Calculated properties

Ca2Sr2I3Br5 (Cm) was studied in r²SCAN (remark: doubtful: it includes the strain energy of another functional's geometry), where its energy of mixing from SrCaI4 and SrCaBr4 in the P2/m structure equals 0.634 meV/atom.